Crystal & Space group & System & Method & Remark & Result \\
\hline
SrVO2(SeO3)F & Pbca & interstitial H & HSE06 & further charges may be stable & ε(+1/0) − E$_v$ 2.28 eV; E$_c$ − ε(+1/0) 2.21 eV \\
Na8Ga2O7 & P21/c & Mg on Ga's site, site 4e at 0.19 0.72 0.15 & r²SCAN with HSE06 band edges & further charges may be stable & ε(0/−1) − E$_v$ 1.94 eV; E$_c$ − ε(0/−1) 2.04 eV \\